## Os adatom on W(110)
r2SCAN+rVV10 results
nearest-neighbor W distance at the lowest-energy site: 2.40 Å
h_ad at the global-minimum site (zero at the clean surface's outermost atom): 1.78 Å
Bader charge in the ground-state adsorption site: -0.82 e
adatom spin moment magnitude (Hirshfeld) at the preferred adsorption site: 0.00 μB